Calculated properties

| Compound | Functional | Remark | Migration energy of the Ti–vacancy pair on Cu sites along [1-10] [eV] | Migration energy of the Ti–vacancy pair on Cu sites along [11-1] [eV] | Migration energy of the Ti interstitial or interstitialcy along [1-10] [eV] | Migration energy of the Ti interstitial or interstitialcy along [11-1] [eV] |
|---|---|---|---|---|---|---|
| migration of Ti along a Σ3 [1-10](112) symmetric tilt grain boundary in fcc-Cu | DFT-PBEsol | the same calculation in r2SCAN missed its lab check | 0.60 | 1.06 | 0.76 | 0.98 |